Calculated properties

According to DFT (r2SCAN), the (001) face of triclinic lithium selenide Li2Se2 (space group P-1) has an ionization energy of 5.1 eV. At the DFT (r2SCAN) level, the (110) face of triclinic CaGeO5Zr (space group P-1) shows an ionization energy of 6.8 eV. According to DFT (r2SCAN), the (011) face of orthorhombic silver zinc indium sulfide Ag2ZnIn2S5 (space group C222_1) has an ionization energy of 6.1 eV. At the DFT (r2SCAN) level, the (100) face of tetragonal gamma-AlLiO2 shows an ionization energy of 5.7 eV. At the r2SCAN+U level, the (010) face of monoclinic CaCrLaO6Ti (space group Pc) shows an ionization energy of 5.4 eV. According to DFT (r2SCAN), the (001) face of tetragonal O2TeY2 (space group I4/mmm) has an ionization energy of 6.2 eV. At the DFT (r2SCAN) level, the (210) face of aragonite CCaO3 shows an ionization energy of 5.9 eV. At the r2SCAN+rVV10 level, the (100) face of monoclinic sodium arsenide NaAs (space group P2_1/c) shows an ionization energy of 3.3 eV. According to r2SCAN+rVV10, the (20-1) face of monoclinic As2Ge3P (space group C2/m) has an ionization energy of 5.2 eV. According to DFT (r2SCAN), the (100) face of orthorhombic N2SiZn has an ionization energy of 5.6 eV. According to DFT (r2SCAN), the (101) face of alpha-KNO3 has an ionization energy of 6.1 eV. According to DFT (r2SCAN), the (011) face of orthorhombic barium lanthanum gallium oxide BaLaGaO4 (space group P2_12_12_1) has an ionization energy of 5.0 eV.